Computed values

## Rh2SrSiGe (space group P4/nmm), (1 1 0) face, 6.3 Å slab
DFT (r2SCAN) results
mean nearest-neighbor separation: 2.568 Å
distance between the top and bottom atomic planes of the slab: 4.423 Å
shortest interatomic distance: 2.337 Å

## BiSnAu2 (space group Pmmn), (0 0 1) face, 7.8 Å slab
hybrid DFT (HSE06) results
electron work function: 4.4 eV

## HfPTe (space group Immm), (0 1 0) face, 11.1 Å slab
DFT (r2SCAN) results
mean nearest-neighbor separation: 2.599 Å
distance between the top and bottom atomic planes of the slab: 10.53 Å
shortest interatomic distance: 2.233 Å

## TaTiO4 (space group P2/c), (0 1 0) face, 5.6 Å slab
hybrid DFT (HSE06) results
IP: 5.4 eV

## BaRuPtO6 (space group P312), neutral Cu interstitial, 27-atom cell
BEEF-vdW results
electronic density of states near the Fermi level (within about 0.4 eV): 0.416 states/eV per atom
spin polarisation near the Fermi level: 20.64 %
total magnetization of the cell: 6.992 μ_B
maximum spin magnetic moment on a single atom: 1.567 μ_B

## CaZnAsH (space group R-3m)
DFT (PBEsol) results
electron effective mass m*: 0.46 m₀

## CuAu3 (space group Pm-3m), Ta_Cu center, 1/8 substitution
optPBE-vdW results
remark: doubtful: it includes the strain energy of another functional's geometry
ΔE_sub: 0.8 eV

## Li3VF6 (space group C2/c), neutral Li vacancy (site 5 of 5), 60-atom cell
DFT (r2SCAN) results
total magnetization of the cell: 11 μ_B
maximum spin magnetic moment on a single atom: 1.592 μ_B

## Ba2IrNiZn6 (space group R-3m), (11-20) surface, 13.2 Å film
DFT-LDA results
electronic density of states near the Fermi level (within about 0.2 eV): 0.407 states/eV per atom

## Ni2Co, thin (001)-oriented layer, around 12 Å thick, {111} surface in the parent cubic setting, substitutional Pt on the outermost Ni sites
TASK results
magnetic moment: 1.0 μB/atom

## BaSe2O5 (space group C2/c), neutral Cu interstitial, 32-atom cell, from the pure elements
r²SCAN+D4 results
remark: doubtful: it includes the strain energy of another functional's geometry
formation enthalpy: 1.5 eV

## In2FeSe4 (space group I-42m)
DFT (PBEsol) results
electronic density of states near the Fermi level (within about 0.4 eV): 0.381 states/eV per atom
spin polarisation near the Fermi level: -93.80 %
maximum spin magnetic moment on a single atom: 3.180 μ_B

## AlGeO3 (space group P-31m)
MACE-MPA-0 (machine-learned potential) results
G_Hill: 69.74 GPa
VRH Young's modulus: 179.8 GPa
elastic stiffness constant C11: 280.2 GPa
elastic stiffness constant C12: 93.20 GPa
elastic stiffness constant C13: 69.68 GPa
elastic stiffness constant C33: 254.8 GPa

## In2ScN3 (space group P3m1), (11-20) face, 7.0 Å slab
DFT (r2SCAN) results
E_surf: 1.6 J/m^2

## AuSr2 (space group I4/mcm), Li_Au center, 1/8 substitution
hybrid DFT (HSE06) results
electronic density of states near the Fermi level (within about 0.4 eV): 0.657 states/eV per atom

## Ti3Hf2CN4 (space group I4mm)
DFT (r2SCAN) results
lattice parameter along the a axis: 3.103 Å
lattice constant c: 22.02 Å

## Li2RbCsBr4 (space group Amm2), S_Br center (site 2 of 3), 1/16 substitution
DFT (r2SCAN) results
total magnetization of the cell: 1 μ_B
maximum spin magnetic moment on a single atom: 0.675 μ_B

## Zn4Ni2Y (space group P42/mnm), (0 0 1) face, 6.0 Å slab
MACE-MPA-0 (machine-learned potential) results
E_surf: 1.3 J/m^2

## GaInLi2S4 (space group I-4), Sn_In center, 1/4 substitution
DFT-LDA results
calculated widest DOS gap near the Fermi level E_F: 1.552 eV
calculated occupied-unoccupied gap: 0.000 eV

## AlSc2Y (space group P4mm), (1 1 0) face, 4.7 Å slab
BEEF-vdW results
remark: doubtful: it includes the strain energy of another functional's geometry
E_surf: 1.1 J/m^2

## U2AsN2 (space group P-3m1), (11-20) face, 5.7 Å slab
DFT (PBEsol) results
electronic density of states near the Fermi level (within about 0.2 eV): 1.799 states/eV per atom
spin polarisation near the Fermi level: 84.06 %
maximum spin magnetic moment on a single atom: 1.086 μ_B

## Cd3Zn3Se5Te (space group Cm), neutral Se vacancy (site 5 of 5), 36-atom cell
DFT-LDA results
calculated widest DOS gap near the Fermi level E_F: 1.032 eV
calculated occupied-unoccupied gap: 1.032 eV

## Sc6CuTe2 (space group P-62m), neutral Cu-on-Te antisite, 27-atom cell
hybrid DFT (HSE06) results
electronic density of states near the Fermi level (within about 0.4 eV): 0.833 states/eV per atom

## Sn2NiLa6 (space group Fm-3m)
DFT (PBEsol) results
calculated bandgap energy: 0.0 eV

## RuSc4Mg3 (space group P4/mmm), (1 1 0) face, 9.1 Å slab
BEEF-vdW results
calculated bandgap energy: 0.0 eV

## Ni4PtFe (space group P2/m)
rev-vdW-DF2 results
electronic density of states near the Fermi level (within about 0.4 eV): 1.135 states/eV per atom
spin polarisation near the Fermi level: -56.47 %
maximum spin magnetic moment on a single atom: 2.908 μ_B

## Ga4PAsSb2 (space group I-4), N_P center, 1/4 substitution
DFT (r2SCAN) results
lattice parameter along the a axis: 5.805 Å
lattice constant c: 11.42 Å
mean dopant–neighbour distance over the 4 closest atoms: 2.049 Å
relative change in volume per atom: -3.280 %

## Zn2Ag8Sc (space group C2/m), (1 1 0) face, 11.9 Å slab
hybrid DFT (HSE06) results
electronic density of states near the Fermi level (within about 0.2 eV): 0.334 states/eV per atom

## Al3Cu2 (space group P-3m1), Ir_Cu center, 1/12 substitution
DFT (r2SCAN) results
lattice parameter along the a axis: 4.128 Å
lattice constant c: 4.967 Å
mean dopant–neighbour distance over the 11 closest atoms: 2.612 Å
relative change in volume per atom: 0.757 %

## Al3Mn4Ta (space group P4/mmm), (1 1 0) face, 4.2 Å slab
HISS results
electron work function: 4.6 eV

## Cu4Nb5Si4 (space group I4/m), Pb_Si center, 1/12 substitution
DFT (r2SCAN) results
remark: doubtful: two programs disagree under PBEsol
ΔE_sub: 3.3 eV

## AlBaSiF (space group P4/nmm), neutral V_F center, supercell of 32 atoms
hybrid DFT (HSE06) results
calculated occupied-unoccupied gap: 0.000 eV